V2GaC (P63/mmc), +2.4% biaxial strain in the (10-10) plane, other dimensions held; r²SCAN; density of states within about 0.2 eV of the Fermi level 0.598 states/eV per atom; energy relative to the unstrained cell 18.47 meV/atom; mean in-plane stress, positive in tension 9.889 GPa
V4N (Pm-3m), -1% biaxial strain in the (110) plane; r²SCAN; density of states within about 0.2 eV of the Fermi level 1.080 states/eV per atom; energy relative to the unstrained cell -1.274 meV/atom; mean in-plane stress, positive in tension 0.810 GPa
trigonal HgSiSe (P3m1), at 2 GPa; HSE; density of states within about 0.2 eV of the Fermi level 0.242 states/eV per atom; mean Fermi velocity 9.876 10⁵ m/s
ZrSc5AlAs2 (Amm2); HSE; density of states within about 0.2 eV of the Fermi level 0.619 states/eV per atom